First-principles data

third intermediate in the aqueous cleavage of the In-O bond of In(OH)2(H2O)-OSi(OH)3 (a cluster model of a silicate of In) by HF2⁻, 3 further explicit waters, etchant at 1 mol/L, a path on which the metal first binds the new group; at this point: with the bond whole and a new group other than water on the metal; ωB97M-V/SMD//B3LYP-D4; Wiberg bond index (WBI) for the In-O bond to the departing group: 0.24; IAO charge on the central In atom: 1.58 e; IAO charge on the leaving O: -0.89 e